First-principles data

| compound | symmetry | theory | result |
|---|---|---|---|
| Al₂MgSc | No. 139 | r2SCAN+rVV10 | density ρ 2.71 g/cc; energy above the convex hull of competing phases 157 meV/atom; E_coh per atom 3.62 eV atom⁻¹; N(EF) 0.50 per eV per atom |
| Pb₃Tm₅Ge | No. 193 | GGA-PBEsol | density ρ 11.29 g/cc; energy above the convex hull of competing phases -26 meV/atom; N(EF) 0.56 per eV per atom |